Calculated properties

C10H10F6N2O4 [P21/c]; r2SCAN + SOC; SOC-induced valence-band spin splitting: 0.00 meV; VB spin-splitting coefficient α: 0.00 eV Å; magnitude of the conduction-band spin splitting: 0.00 meV; conduction band spin splitting parameter αc: 0.00 eV Å
A-site-ordered perovskite TmCu₃Fe₄O₁₂ [Im3̄]; r2SCAN+U; energy offset ΔE to the next same-spin valence band: 0.00 eV